Mg₂Cd₂STe₃ in #25 | PBEsol0+SOC | calculated smallest direct gap 2.404 eV
Nb-V-Zn compound Nb₆VZn in #139 | HSE06 | density of states within about 0.2 eV of the Fermi level 0.947 states/eV per atom
Y3CuZrS7 in P63mc | PET-MAD-S 1.6 (machine-learned potential) | bulk modulus 70 GPa
Sc7In in Fm-3m | SOGGA (remark: without LO-TO splitting) | top optical phonon 232 cm⁻¹